Computed values

formula & symmetry & method & density of states at the Fermi energy including spin-orbit interaction [per eV per atom] & atomization energy per atom with SOC [eV atom⁻¹] \\
\hline
Heusler Ru2TaAl & Fm-3m & DFT-r2SCAN & 0.01 & 6.66 \\
Hf4CoSi & P4/mcc & DFT-r2SCAN & 1.03 & 6.02 \\